Simulation summary

a-InZnO (In:Zn = 1:1), In atom (neighbours O at 2.10, 2.21, 2.28, 2.37 and 2.45 Å; H at 1.84 Å; nearest metal In at 3.12 Å; 1.84 Å from the defect) at interstitial H (charge -1; as H on metal; nearest metals In at 1.8 Å, Zn at 1.9 Å, In at 2.5 Å, In at 2.8 Å and Zn at 2.8 Å) by LAK ΔSCF on r²SCAN geometries (remark: not checked against measurements; a learned potential made the glass; usually not the lowest form at this charge; without the cell's charged background, about 0.2 eV higher per unit of positive charge) -> core-level In 3d binding-energy shift (relative to its element's mean in the defect-free film) 0.19 eV
amorphous multicomponent oxide with In, Ga and Zn cations in a mole ratio of 5:1:6, Ga atom (bonded to 4 O at 1.85 to 1.89 Å), quenched structure 3, no defects by HSE06 on r²SCAN geometries (remark: such values missed their lab check; a learned potential made the glass) -> quadrupole coupling C_Q of ⁷¹Ga 23.2 MHz